Simulation summary

transition-state theory on RPBE with r²SCAN+rVV10's prefactor predicts that a lone Al adatom on 3% biaxially compressed Cu(110) (remark: not checked against measurements; the adatom is metastable, as it's lower once it enters or rearranges the surface; the prefactor is assumed, and may be tenfold off; only a scale, as the barrier is under 3 kT) has a k$_{ex}$ per path, adatom ↔ surface atom (T = 250 °C) of 7.9e+11 s⁻¹ and a k$_{ex}$ per path, adatom ↔ surface atom (T = 400 °C) of 1.3e+12 s⁻¹.